According to DFT (r2SCAN), Sc4BN5 (space group R-3m) has a density of 3.78 g/cm³, an energy above competing phases of 223 meV/atom and a cohesive energy of 6.42 eV/atom.

At the DFT (r2SCAN) level, AuCa4Sb3 (space group C2/c) shows a density of 4.63 g/cm³, an energy above competing phases of 50 meV/atom and a cohesive energy of 3.49 eV/atom.

According to r²SCAN+rVV10, a (01-12)-oriented surface of Cs3Sb2Br6Cl3 (space group P-3m1) has a surface energy of 0.19 J/m2.

At the r²SCAN+rVV10 level, a (110)-oriented surface of VTe4 (space group P4/mcc) shows a surface energy of 0.27 J/m2.

According to spin-polarised G0W0 from HSE06, FeVB2O6 (space group P312) has a margin from the conduction edge up to the lowest empty d level by G0W0 from HSE06 of 0.00 eV.

According to DFT (r2SCAN), a (10-14)-oriented surface of La2SbSe (space group R-3m) has a surface energy of 0.55 J/m2.

At the PBEsol+DMFT at 600 K level, CrCsN2 (space group Fd-3m) shows a magnetic ions' share of the states at the poorer edge of the gap by DMFT, taken as 0 if there is no gap or a wide band sets it of 0.00 %.

At the DFT (r2SCAN) level, Cs2CaTe2 (space group Ibam) shows a magnetic moment of 0.00 μB/atom.